Calculated properties

Task: estimate the r²SCAN result for Co3Rh (P63/mmc).
Answer: largest atomic magnetic moment 2.03 Bohr magnetons, magnetization 1.61 T, Fermi-level spin polarization magnitude 63 % and energy advantage of parallel spin alignment over the best alternative arrangement 75 meV per magnetic atom